Calculated properties

α-quartz SiO2 [P3221], interstitial B, net spin 1 μB at charge 0 and 0 μB at charge -1, in a metastable form at charge -1
functional: DD-r²SCAN
remark: one charge is never the lowest (negative U); a lower electronic state was found; one vibration describes it poorly; such values missed their lab check
mean number of phonons emitted (Huang–Rhys factor) on relaxing in charge state 0 from the charge -1 geometry: 100
effective vibrational quantum ħΩ at charge 0 along the generalized coordinate Q between charge states 0 and -1: 24 meV
mean number of phonons emitted (Huang–Rhys factor) on relaxing in charge state -1 from the charge 0 geometry: 51
effective vibrational quantum ħΩ at charge -1 along the generalized coordinate Q between charge states 0 and -1: 38 meV
emission FWHM at 0 K for hole capture in charge state -1: 0.67 eV